At the the learned potential PET-MAD (on structures that it relaxed and DFT didn't) level, orthorhombic Rb$_2$Mg$_3$O$_4$ (Ibam, orthorhombic) (ion: Mg, by: vacancy) shows a vacancy-mediated Mg migration barrier (MLIP) of 1.45 eV and a 3D percolation barrier for magnesium vacancy hopping, computed with a machine-learning force field (MLFF) of 3.60 eV.